Computed values

Calculations on PdPtAgGa [I4/mmm] with r2SCAN meta-GGA yield an average DOS within approximately ±0.2 eV of the Fermi level of 0.259 states/eV per atom.
Calculations on ordered MnIn0.5Ga0.5 [P4/mmm] with r2SCAN meta-GGA yield an average DOS within approximately ±0.2 eV of the Fermi level of 0.659 states/eV per atom, an average band velocity magnitude at EF of 4.221 10⁵ m/s, a spin polarization near EF of -48.57 % and a maximum local spin moment of 3.751 Bohr magnetons.
Calculations on ScAgSn [P-6m2] (on the lattice of ScAgGa) with HSE06 hybrid DFT yield an average DOS within approximately ±0.2 eV of the Fermi level of 0.387 states/eV per atom and an average band velocity magnitude at EF of 6.352 10⁵ m/s.
Calculations on RuPb intermetallic [Pm-3m] with sX-LDA (remark: doubtful) yield an average DOS within approximately ±0.2 eV of the Fermi level of 0.163 states/eV per atom.
Calculations on nickel gallium oxide (NiGaO3) [P63/mmc] (+1% (11-20) biaxial strain) with DFT-LDA yield an average DOS within approximately ±0.2 eV of the Fermi level of 0.266 states/eV per atom, a spin polarization near EF of 98.22 % and a maximum local spin moment of 0.730 Bohr magnetons.
With r2SCAN meta-GGA, we obtain for Ga3NAs2 [P3m1] (+2.4% (10-10) biaxial strain) an average DOS within approximately ±0.2 eV of the Fermi level of 0.080 states/eV per atom, a strain energy of 10.20 meV per atom and a mean in-plane stress σ∥ (positive = tensile) of 3.636 GPa.
Calculations on LiCu3 [Pmm2] (on the lattice of PdCu3) with HSE06 hybrid DFT yield an average DOS within approximately ±0.2 eV of the Fermi level of 0.257 states/eV per atom.
Calculations on Zr5Li [P4/mmm] with HSE06 hybrid DFT yield an average DOS within approximately ±0.2 eV of the Fermi level of 0.909 states/eV per atom, a shear modulus (VRH average) of 33.91 GPa, an E_Hill of 85.21 GPa, an elastic stiffness c11 of 134.3 GPa, an elastic stiffness c12 of 30.88 GPa and an elastic stiffness c13 of 44.87 GPa.
Calculations on Cu3Si (tricopper silicide) [P4/mmm] (constrained to the Ru3Si lattice) with DFT (PBEsol) yield an average DOS within approximately ±0.2 eV of the Fermi level of 0.296 states/eV per atom, an average band velocity magnitude at EF of 8.244 10⁵ m/s, a direction-averaged ωp of 7.538 eV, an intraband plasma frequency ωp (E ∥ ab) of 7.842 eV, an intraband plasma frequency ωp (E ∥ c) of 6.892 eV and a direction-averaged ρλ of 8.527 10⁻¹⁶ Ω m².
Calculations on Cu2VTeS3 [Cm] with vdW-DF-cx yield an average DOS within approximately ±0.2 eV of the Fermi level of 0.555 states/eV per atom.
Calculations on Sc3HfZn4 intermetallic [P4/mmm] with r2SCAN+SOC yield an average DOS within approximately ±0.2 eV of the Fermi level of 0.752 states/eV per atom.
With MS-B86bl, we obtain for Ni5Al [Cmmm] (-1.5% uniaxial strain along [001]) an average DOS within approximately ±0.2 eV of the Fermi level of 0.721 states/eV per atom, a spin polarization near EF of -44.97 % and a maximum local spin moment of 0.481 Bohr magnetons.
Calculations on TaRhFe intermetallic [P63/mmc] with DFT (PBEsol) yield an average DOS within approximately ±0.2 eV of the Fermi level of 0.663 states/eV per atom, a shear modulus (VRH average) of 109.3 GPa, an E_Hill of 289.3 GPa, an elastic stiffness c11 of 476.9 GPa, an elastic stiffness c12 of 208.9 GPa and an elastic stiffness c13 of 141.4 GPa.
With DFT (PBEsol), we obtain for Ca4Pd4ZnAg intermetallic [C2/m] an average DOS within approximately ±0.2 eV of the Fermi level of 0.385 states/eV per atom.
Calculations on L11 PtCu (+3% (11-20) biaxial strain) with LDA (VWN) yield an average DOS within approximately ±0.2 eV of the Fermi level of 0.449 states/eV per atom and an average band velocity magnitude at EF of 7.272 10⁵ m/s.
Calculations on Zr2CoIr3In2 intermetallic [C222] (+2% (010) biaxial strain) with r2SCAN meta-GGA yield an average DOS within approximately ±0.2 eV of the Fermi level of 0.377 states/eV per atom, a strain energy of 9.805 meV per atom and a mean in-plane stress σ∥ (positive = tensile) of 4.315 GPa.